Calculated properties

[r2SCAN] tetragonal BiCuOTe [No. 129], +1% biaxial strain in the (001) plane: perpendicular strain ε_⊥ along the (001) normal = -1.074 %
[PBE] tetragonal ZnMgO₂ [No. 115], +2% biaxial strain in the (001) plane: perpendicular strain ε_⊥ along the (001) normal = -3.173 %
[PBE] LiInO2 [I41/amd], +1.2% biaxial strain in the (001) plane: perpendicular strain ε_⊥ along the (001) normal = -2.003 %
[PBE] tetragonal NbTiSr₂O₆ [No. 123], -3% biaxial strain in the (001) plane: perpendicular strain ε_⊥ along the (001) normal = 1.881 %